First-principles data

| Crystal | Space group | Functional | Result |
|---|---|---|---|
| tetragonal Ni4PdPt3 | I4/mmm | PET-OMat-S (machine-learned potential) | cell volume per atom 13.3 Å³ per atom |
| Rb2AgRhH6 | P-3m1 | DFT (r2SCAN) | conduction-band effective mass 0.76 m_e |